DFT results

We ran PBEsol on a Pb(Ga) center (next to 2 N) in Ga4NAs2Sb (Pmm2) (1 in 16) and found that its substitutional energy is 0.17 eV. When Ta2Nb2Mo2C3 (C2/m) is calculated with PET-MAD-S 1.6 (machine-learned potential), the bulk modulus B is 234 GPa. We ran r2SCAN+D3(BJ)-ATM on a P(Te) center in ordered Mg0.25Zn0.75S0.75Te0.25 (P3m1) (1 in 4) (remark: doubtful: it includes the strain energy of another functional's geometry) and found that its substitutional energy is 0.52 eV. When a Ge(In) center (site 2 of 2) in indium gallium phosphide (In2GaP3) (P3m1) (1 in 8) is calculated with PW91 (remark: doubtful: it includes the strain energy of another functional's geometry), the substitutional energy is 0.97 eV. When a (110) film of CoAl (cobalt monoaluminide) (about 8 Å thick) is calculated with PBEsol, the electron work function is 4.94 eV. We ran PBE on the (010) facet of orthorhombic magnesium silicon nitride (6.5 Å film) and found that its electron affinity (EA) is 2.76 eV. When the (11-20) facet of L11 CuNi (8.7 Å film) is calculated with r2SCAN, the electron work function is 4.47 eV. We ran PBE+D3(BJ) on Se substituting for S (site 4 of 4) in NbWMo2S8 (Pmm2) (1 in 16) and found that its DOS near EF (about ±0.4 eV) is 0.234 states/eV per atom.